DFT results

formula & space group & functional & states at the Fermi level [per eV per atom] \\
\hline
Ba2NiSbN & P4/mmm & r2SCAN+rVV10 & 0.32 \\
cerium monosilicide (CeSi) & Pnma & DFT (r2SCAN) & 1.15 \\
TaNb12Ir3 & Pmmm & DFT (r2SCAN) & 0.71 \\
Sr2Gd2Ge2O & I4/mmm & DFT (r2SCAN) & 0.10 \\
La3CuAl3Sn2 & P-62m & DFT (r2SCAN) & 0.45 \\
Ba3Au4Al4 & I-43m & DFT (r2SCAN) & 1.09 \\
CaLa14Sc & P4/mmm & DFT (r2SCAN) & 1.17 \\
Sc7Hf2 & P-31m & DFT (r2SCAN) & 1.10 \\
AgMn2S4 & Fd-3m & DFT (r2SCAN) & 0.37 \\
CaAu2InAl & P4/nmm & DFT (r2SCAN) & 0.38 \\
Y8Sn3GeTe4 & R-3m & r2SCAN+rVV10 & 0.14 \\
MnRhZn6 & P-6m2 & DFT (r2SCAN) & 0.30 \\
Sc3GaN & Cmcm & DFT (r2SCAN) & 0.42 \\
V6WMo2 & Fmmm & DFT (r2SCAN) & 1.05 \\
Pt6AlSn & P4/mmm & DFT (r2SCAN) & 0.48 \\
SrYRu2Si2 & P4mm & DFT (r2SCAN) & 0.64 \\
YPdSn2 & P4/nmm & DFT (r2SCAN) & 0.46 \\
Ti4Ta2In & C2/m & DFT (r2SCAN) & 0.94 \\
CoIr5Ga4 & P4/mmm & DFT (r2SCAN) & 0.28 \\
BaNiGe3 & I4mm & DFT (r2SCAN) & 0.35 \\
BaMg3Pd2 & Cmcm & DFT (r2SCAN) & 0.57 \\
Th6PSe3S2 & C2/m & r2SCAN+rVV10 & 0.59 \\
ScZr2Pt9 & P4/mmm & DFT (r2SCAN) & 0.30 \\
SrRh2Ga2B & P4/mmm & DFT (r2SCAN) & 0.51 \\